crystal	space group	system	theory	result
ScGaO3	R3	Sn substituting for Sc (site 1 of 2), 1 in 8	AM05	total spin magnetic moment of the cell 0.927 μ_B; maximum spin magnetic moment on a single atom 0.326 μ_B
Pt2Pd2Sn	C2/m	(100) surface, 9.4 Å film	r2SCAN+SOC	electronic density of states near the Fermi level (within about 0.2 eV) 0.670 states/eV per atom